Compound; Symmetry; Method; Result
CoNi₃Si₈; Pm3̄m; r2SCAN+rVV10; r2SCAN+rVV10 work of adhesion to SrTiO₃(001) 2.04 J/m^2
In3Zr4SnTe4; Pmmm; r2SCAN+rVV10; "r2SCAN+rVV10 work of adhesion to SrTiO₃(001) 0.50 J/m^2; W_ad/W_coh with SrTiO₃(001) (r²SCAN+rVV10) 0.38"
Pd₇In₃; C2/m; r2SCAN+rVV10; "r2SCAN+rVV10 work of adhesion to SrTiO₃(001) 1.08 J/m^2; W_ad/W_coh with SrTiO₃(001) (r²SCAN+rVV10) 0.33"